Compound & System & Theory & Remark & Defect level (+1/0) above E$_V$ of 4H-SiC [eV] \\
\hline
three-coordinate P bonded to three O atoms in place of a dangling-bond Si near the boundary between SiO$_2$ and the ±(0001) faces of 4H-SiC & 4.6 Å into a-SiO$_2$ from interface 1 (a-SiO$_2$ on Si-face (0001) 4H-SiC) & TASK & one site in one model; one charge is only metastable; the same calculation in HSE06 missed its lab check & -0.53 \\